Simulation summary

crystal  symmetry  functional  remark  energy of mixing from Co5Ga and Fe5Ga in the C2/m structure [meV/atom]
Fe2Co3Ga  C2/m  PBEsol  doubtful: the cell and its end members may not have kept one structure  -14.19